1. Pa2CrBaN5 (Immm, #71): r²SCAN magnetic moment 0.00 μB per atom
2. beta-FeTiH (Pmma, #51), double counting: fixed, kelvin: 600: PBEsol+DMFT at 600 K with a fixed double counting spectral weight on magnetic ions normalised to the total at the poorer edge of the DMFT energy gap, assigned 0 if there is no gap or a broad band sets it 0.0 %
3. Cs6MgSi8 (Pa-3): HSE06 computed direct gap Eg^dir 2.39 eV
4. BeNi3U2 (P63/mmc, #194): r²SCAN ΔHf -0.27 eV per atom
5. BaHAt (R-3m, #166): r2SCAN+rVV10 computed VBM–CBM gap 2.44 eV
6. Ir2TaLi (Fm-3m, #225): r²SCAN shear elastic modulus 116 GPa, Young's modulus (Y) 301 GPa
7. TiAlRbO4 (P21/m, #11): r2SCAN+rVV10 ΔHf -3.05 eV per atom
8. FeTaO4 (P2/c): r2SCAN+rVV10 ΔHf -2.49 eV per atom